* CaO2 (No. 139): WC calculated min. direct gap 3.024 eV
* CdGeO3 (R-3c), on the lattice of ZnGeO3: r2SCAN meta-GGA directional harmonic mean hole mass ⟨1/mh*⟩⁻¹ 1.642 mₑ
* Sc2GeTe (No. 156): DFT-LDA (remark: doubtful: it includes the strain energy of another functional's geometry) formation energy from the elements -0.96 eV per atom
* Cd5SSe3Te (No. 107): MACE-MPA-0 (machine-learned potential) lowest zone-centre optic mode frequency (negative when imaginary) -33.05 cm^-1
* RuAgF6 (No. 148), +1.2% uniaxial strain along [0001]: r2SCAN meta-GGA (remark: doubtful) electron effective mass m* 1.97 mₑ
* C22H15F2O6P (No. 1): HSE06+D3(BJ) (remark: doubtful: it includes the strain energy of another functional's geometry) formation energy from the elements -0.36 eV per atom
* BaAgCuAs2 (No. 129): HSE06 hybrid DFT calculated band-gap energy 0.00 eV
* Ta4ReSe10 (No. 8): vdW-DF-cx (remark: doubtful: it includes the strain energy of another functional's geometry) formation energy from the elements -0.75 eV per atom